Computed values

## BeCN$_{2}$ in I-42d, temperature: 300 K
DFT-r2SCAN results
lattice thermal conductivity: 25 W/(m K)
isotopically pure lattice thermal conductivity: 25 W/(m K)
lattice thermal conductivity in 100 nm grains: 15 W/(m K)
lattice thermal diffusivity: 10 mm²/s
isochoric heat capacity: 2.40 MJ/(m³ K)
heat capacity weighted anharmonic linewidth percent of frequency: 0.69